DFT results

crystal & system & functional & restoring force on the GeH group at t = 10.65 fs [eV/Å] & restoring force on the GeH group at t = 22.46 fs [eV/Å] & restoring force on the GeH group at t = 36.44 fs [eV/Å] & restoring force on the GeH group at t = 52.53 fs [eV/Å] & restoring force on the GeH group at t = 72.01 fs [eV/Å] & restoring force on the GeH group at t = 93.03 fs [eV/Å] \\
\hline
Si0.5Ge0.5(100)-(2×1), with one H on each dimer atom & recoil ejection of GeH from the surface, kick along the outward normal to the group GeH as a whole, which has 2 Ge-Ge and 1 Ge-Si bonds to the surface and whose Ge lies 1.45 Å below the highest atom, 1.22 nm² cell at 0 K, one trajectory after a recoil of 8.735 eV & r2SCAN molecular dynamics & 2.98 & 4.07 & 3.26 & 1.40 & 1.46 & 1.35 \\